First-principles data

Within r²SCAN, Sr2Au4Sn3Sb (P-4m2) is found to have a Sb 5s orbital occupancy per atom of 1.8, a band center ε_5s − EF of occupied Sb states of -9.44 eV, a Sb 5p orbital occupancy per atom of 3.7 and a band center ε_5p − EF of occupied Sb states of -3.46 eV.
MgCd5P2Cl6 (P-3m1) was studied in r2SCAN+rVV10, where its Cd 4d orbital occupancy per atom equals 10, its occupied Cd 4d band center relative to the valence band maximum equals -7.28 eV, its P 3p orbital occupancy per atom equals 4.6, its occupied P 3p band center relative to the valence band maximum equals -0.86 eV, its Cl 3p orbital occupancy per atom equals 5.7 and its occupied Cl 3p band center relative to the valence band maximum equals -2.64 eV.
BaSrMg2Ge2 (P4mm) was studied in r²SCAN, where its Ba 5p orbital occupancy per atom equals 6.0, its band center ε_5p − EF of occupied Ba states equals -14.06 eV, its Ge 4s orbital occupancy per atom equals 1.7, its band center ε_4s − EF of occupied Ge states equals -8.18 eV, its Ge 4p orbital occupancy per atom equals 4.4 and its band center ε_4p − EF of occupied Ge states equals -1.89 eV.
Within r²SCAN, Ba9PdPt3 (P2_1/m) is found to have a Ba 5p orbital occupancy per atom of 6.0, a band center ε_5p − EF of occupied Ba states of -14.29 eV, a Pd 4d orbital occupancy per atom of 9.7, a band center ε_4d − EF of occupied Pd states of -2.39 eV, a Pt 5d orbital occupancy per atom of 9.5 and a band center ε_5d − EF of occupied Pt states of -2.98 eV.